| Crystal | Space group | Case | Theory | Remark | Surface energy [J m⁻²] |
|---|---|---|---|---|---|
| Sc-Ni-Ga compound Sc3Ni2Ga | P4/mmm | (1 0 1) slab, 12.0 Å thick film | r²SCAN+rVV10 | - | 1.94 |
| Ti-Mo-Ga compound TiMo2Ga2 | P4/mbm | (1 0 0) slab, 10.0 Å thick film | MACE-MPA-0 (machine-learned potential) | - | 2.38 |
| La-Y-Ag compound La5YAg4 | P4/mmm | (1 0 1) slab, 11.0 Å thick film | r²SCAN | - | 1.00 |
| zirconium platinum silicide Zr2PtSi2 | Immm | (1 0 0) slab, 3.8 Å thick film | HSE | doubtful: it includes the strain energy of another functional's geometry | 2.35 |
| (0 1 0)-oriented AuBaSbSe3 surface | P2_1/m | 8.1 Å thick film | r²SCAN+SOC | doubtful: it includes the strain energy of another functional's geometry | 0.13 |
| Cr-Rh compound CrRh | Cmmm | (1 0 0) slab, 8.6 Å thick film | r²SCAN | - | 2.97 |
| La3AuAg3 | Imm2 | (010) surface, 9.4 Å film | r²SCAN+SOC | doubtful: it includes the strain energy of another functional's geometry | 0.99 |
| Na3LaCl6 | R-3 | (11-20) surface, 10.5 Å film | r²SCAN | - | 0.31 |
| (1 1 0)-oriented VTi2CN2 surface | I4/mmm | 8.3 Å thick film | HISS | doubtful: it includes the strain energy of another functional's geometry | 1.57 |
| gallium aluminum phosphide GaAl2P3 | P31m | (10-10) slab, 17.3 Å thick film | HSEsol | doubtful: it includes the strain energy of another functional's geometry | 0.90 |
| Co-Ag-Cu-Al compound Co2AgCu2Al5 | Cm | (0 1 0) slab, 6.0 Å thick film | PET-OMat-S (machine-learned potential) | - | 1.40 |
| lead tin sulfide Pb2SnS3 | Pmmn | (0 0 1) slab, 11.8 Å thick film | r²SCAN | - | 0.11 |
| (11-20)-oriented InSbSe2 surface | R-3m | 18.7 Å thick film | r²SCAN | - | 0.27 |
| Ba-Pt-Zn compound BaPt2Zn2 | I4/mmm | (1 0 0) slab, 10.8 Å thick film | HSE | doubtful: it includes the strain energy of another functional's geometry | 0.87 |
| VPt | P4/mmm | (110) surface, 9.4 Å film | LDA (VWN) | doubtful: it includes the strain energy of another functional's geometry | 3.15 |
| Hf-Pd compound Hf3Pd5 | P4/mmm | (1 1 0) slab, 4.8 Å thick film | mBEEF | doubtful: it includes the strain energy of another functional's geometry | 1.47 |
| indium gallium aluminum antimonide In2GaAl2Sb5 | I-4m2 | (1 0 0) slab, 6.7 Å thick film | HSE | - | 0.54 |
| scandium niobium oxide ScNbO4 | C2/m | (1 1 0) slab, 7.4 Å thick film | GGA-PBEsol | - | 0.67 |
| barium gold germanide Ba3Au2Ge4 | C2/m | (0 0 1) slab, 9.0 Å thick film | r²SCAN | - | 0.74 |
| V-Ni-Ga compound V4NiGa | Cmmm | (0 1 0) slab, 12.4 Å thick film | DFT-LDA | doubtful: it includes the strain energy of another functional's geometry | 3.72 |
| Pt-Sn-Bi compound Pt2SnBi | Pmmn | (1 0 0) slab, 8.4 Å thick film | WC | doubtful: it includes the strain energy of another functional's geometry | 1.10 |
| (0 1 0)-oriented beta-GaNaO2 surface | - | 10.8 Å thick film | PBEsol+D3 | doubtful: it includes the strain energy of another functional's geometry | 1.41 |
| CoCu3Al6 | P3m1 | (11-20) surface, 8.1 Å film | r²SCAN+rVV10 | - | 1.65 |
| Mo-Co compound MoCo8 | I4/mmm | (0 0 1) slab, 7.0 Å thick film | rev-vdW-DF2 | doubtful: it includes the strain energy of another functional's geometry | 3.02 |
| Ta7Nb | I4/mmm | (100) surface, 9.3 Å film | HSE | doubtful: it includes the strain energy of another functional's geometry | 2.55 |
| V2MoAu | P4/mmm | (110) surface, 6.6 Å film | GGA-PBEsol | - | 2.28 |
| (1 1 0)-oriented Zr8N3O2 surface | C2/m | 5.5 Å thick film | r²SCAN | - | 1.87 |
| Ti-W-Al compound Ti2WAl | P4/mmm | (1 1 0) slab, 9.1 Å thick film | r²SCAN+rVV10 | - | 2.64 |
| (1 0 0)-oriented Tl2PdBr2Cl4 surface | I4/mmm | 6.9 Å thick film | GGA-PBEsol | - | 0.09 |
| (11-20)-oriented BiKSSe surface | R3m | 6.2 Å thick film | r²SCAN | - | 0.50 |
| LiMgCl2Br | P21/m | (001) surface, 9.0 Å film | GGA-PBEsol | - | 0.24 |
| (0 1 0)-oriented Sc2Ge2Se5 surface | Cm | 8.2 Å thick film | DFT-LDA | doubtful: it includes the strain energy of another functional's geometry | 0.48 |